With PET-OMat-S (machine-learned potential), we obtain for ordered CsPbBr2.5I0.5 [No. 65] an isotropic shear modulus μ (Hill approximation) of 6.91 GPa and an isotropic Young's modulus in the Voigt–Reuss–Hill (VRH) scheme of 18.32 GPa. With PW91, we obtain for beta-LiAg [No. 221] a formation energy per atom of -0.2 eV/atom. Calculations on ordered LaAl1.5In0.5 [No. 25] (+1% biaxial strain in the (001) plane) with DFT (PBE) yield a N(E) within ~0.2 eV of E_F of 0.527 states/eV per atom. Calculations on CrMoN2 [Cm] with r2SCAN meta-GGA (remark: doubtful: it includes the strain energy of another functional's geometry) yield a formation energy per atom of -0.1 eV/atom. Calculations on chalcopyrite Ga0.5Al0.5N with DFT (PBEsol) yield a crystallographic density D_x of 4.744 g cm⁻³, a ⟨d_NN⟩ of 1.906 angstrom, a lattice parameter along the a axis of 4.434 angstrom, a unit-cell parameter c of 8.883 angstrom and an average distance from the Ga site to its 4 nearest neighbors of 1.951 angstrom. With LAK, we obtain for BiNbSe2Te2 [No. 187] a N(E) within ~0.2 eV of E_F of 0.646 states/eV per atom. With SevenNet-0 (machine-learned potential), we obtain for Hg8Te3Se2S3 [P4mm] a formation energy per atom of 0.1 eV/atom. Calculations on Cu2SnS3 [No. 9] (-1% biaxial strain in the (001) plane) with DFT-LDA yield a total energy per atom referenced to zero strain of 1.874 meV/atom and an average in-plane stress (σ_xx + σ_yy)/2 (tensile > 0) of -1.581 GPa. Calculations on LiGaSe2 [No. 72] with MACE-MPA-0 (machine-learned potential) yield a formation energy per atom of -0.9 eV/atom. Calculations on MgSiN2 [No. 156] with DFT (PBE) yield a stiffness matrix element C33 of 313.4 GPa and a stiffness matrix element C44 of 59.84 GPa. Calculations on Ca2RuO4 [No. 64] (-1.5% uniaxial strain along [010]) with DFT (PBEsol) yield a total magnetic moment per atom of 0.2 μB per atom. Calculations on alpha-NiS [P63/mmc] with DFT (PBE) (remark: doubtful) yield an average Fermi velocity of 3.495 10⁵ m/s. Calculations on HfWTi2Si4 [No. 6] (+2% uniaxial strain along [010], other dimensions held) with DFT (PBEsol) yield a N(E) within ~0.2 eV of E_F of 0.635 states/eV per atom, a total energy per atom referenced to zero strain of 4.382 meV/atom and a tension-positive uniaxial stress of 4.562 GPa. With DFT (PBEsol), we obtain for SrSc2NbO6 [No. 123] (at 3 GPa) a N(E) within ~0.2 eV of E_F of 0.291 states/eV per atom. Calculations on TiTaRu2Si4 [No. 10] (on the lattice of TiTaNi2Si4) with DFT (PBEsol) yield a N(E) within ~0.2 eV of E_F of 0.639 states/eV per atom. Calculations on ZrSiC2 [No. 186] with rVV10 yield a hole conductivity effective mass (directional harmonic mean) of 0.240 m_e. Calculations on RbCaInP2 [No. 115] (+1.2% biaxial strain in the (001) plane) with GW (G0W0@PBE) yield a calculated lowest direct band-gap energy E_dir of 1.622 eV. Calculations on ordered Cd0.4Zn0.6S0.8Se0.2 [No. 160] (at 1.5 GPa) with WC yield a hole conductivity effective mass (directional harmonic mean) of 0.329 m_e. Calculations on AlB5Sb6 [P-62m] with PBE+D3(BJ) yield a crystallographic density D_x of 4.941 g cm⁻³, a ⟨d_NN⟩ of 2.184 angstrom, a lattice parameter along the a axis of 6.635 angstrom, a unit-cell parameter c of 7.154 angstrom and a mean first-shell distance at the Sb site of 2.165 angstrom. Calculations on CsNO [No. 38] with MACE-MPA-0 (machine-learned potential) (remark: doubtful: it relaxed to a cell whose proportions differ from the given one's by over 8%; without LO-TO splitting) yield a highest-frequency Γ mode without LO–TO splitting of 1337 1/cm. Calculations on Al4P3As [Cm] with PBE+D3 (remark: doubtful: it includes the strain energy of another functional's geometry) yield a formation energy per atom of -0.6 eV/atom. Calculations on W2Ni [No. 139] with DFT (PBEsol) yield a mean atomic volume of 14 Å³/atom. Calculations on ordered Sc0.5Al0.5N [No. 166] with AM05 yield an electron effective mass m* of 0.35 m_e. Calculations on Rb2PtGe2 [No. 164] with r2SCAN meta-GGA yield a formation energy per atom of -0.1 eV/atom. Calculations on VSnS4 [No. 164] with r²SCAN+rVV10 yield a total magnetic moment per atom of 0.2 μB per atom. Calculations on ordered InP0.5As0.5 [No. 6] (+1% biaxial strain in the (001) plane, other dimensions held) with DFT (PBEsol) yield a total energy per atom referenced to zero strain of 2.287 meV/atom and an average in-plane stress (σ_xx + σ_yy)/2 (tensile > 0) of 1.373 GPa. With PBE+D3(BJ), we obtain for SeS2 [No. 5] (P1 order with 67% unlike pairs) a lattice parameter along the a axis of 7.132 angstrom, a lattice parameter b of 4.289 angstrom, a unit-cell parameter c of 4.660 angstrom, a crystallographic density D_x of 3.343 g cm⁻³ and a ⟨d_NN⟩ of 2.134 angstrom. Calculations on SrBaRhO4 [I4mm] (+2.4% biaxial strain in the (001) plane) with revPBE (remark: doubtful) yield a N(E) within ~0.2 eV of E_F of 0.658 states/eV per atom, a spin polarization P close to the Fermi level of -37.27 % and a largest local magnetic moment (spin contribution) of 0.490 μB. With SevenNet-l3i5 (machine-learned potential), we obtain for Ba3HfSn2O9 [No. 164] (remark: without LO-TO splitting) a highest-frequency Γ mode without LO–TO splitting of 751 1/cm. With DFT (PBE), we obtain for TiCrCN [No. 160] (remark: not the ground state) a formation energy per atom of -0.7 eV/atom. Calculations on KLaTi2Se6 [No. 123] with WC yield a N(E) within ~0.2 eV of E_F of 0.339 states/eV per atom. With DFT (PBEsol), we obtain for monoclinic CsH2PO4 [No. 11] (+1.12% shear strain between [001] and [010]) a total energy per atom referenced to zero strain of 0.049 meV/atom and a shear stress σ_s of 0.114 GPa.